Computed values

According to hybrid DFT (HSE06), tetragonal BaZnAl3 in I-4m2 has a density of states within about 0.2 eV of the Fermi energy of 0.262 states/eV per atom, an arithmetic mean of the Voigt and Reuss shear moduli of 40.09 GPa, an E_Hill of 95.85 GPa, a C11 of 97.48 GPa, a C12 of 17.80 GPa and a C13 of 36.99 GPa.